Compound; System; Functional; Remark; Result
substrate-free film comprising 3 (111) cation planes of the cubic ZrO2 crystal (P-43m); symmetry-restricted, without adsorbates; r2SCAN+rVV10; "not checked against measurements; keeps its phase only while its symmetry is held"; "mean bond length of O bound to 3 cations (at the face with the lower vacuum level) 2.23 Å; mean Bader charge of O bound to 3 cations (at the face with the lower vacuum level) -1.34 e; mean bond length of O bound to 4 cations (at the face with the lower vacuum level) 2.20 Å; mean Bader charge of O bound to 4 cations (at the face with the lower vacuum level) -1.35 e"
vacuum-separated HfO2 (101) slab containing 4 cation planes and constructed from the tetragonal structure (space group P42/nmc); indices defined for lattice constants 3.6, 3.6, 5.2 Å, nothing adsorbed; r2SCAN+rVV10; not checked against measurements; "mean bond length of O bound to 3 cations (at the surface) 2.22 Å; mean Bader charge of O bound to 3 cations (at the surface) -1.34 e; mean bond length of O bound to 4 cations (at the surface) 2.19 Å; mean Bader charge of O bound to 4 cations (at the surface) -1.33 e"